Calculated properties

Task: estimate the r²SCAN+rVV10 result for a ferroelectric Pca2_1 ZrO2(001) film sandwiched between Re(0001) electrodes under short-circuit conditions (8 cation planes thick, hcp Re strained to fit the film, abrupt single-domain model, polarization counted from cubic fluorite, at the interface that the polarization points toward) (remark: not checked against measurements; the electrode is strained by up to 6.0%).
Answer: areal density of contacts from the film's O to the electrode's Re 7.5 per nm², shortest length of contacts from the film's O to the electrode's Re 2.14 Å, mean length of contacts from the film's O to the electrode's Re 2.15 Å, areal density of contacts from the film's Zr to the electrode's Re 30.0 per nm², shortest length of contacts from the film's Zr to the electrode's Re 2.87 Å and mean length of contacts from the film's Zr to the electrode's Re 3.22 Å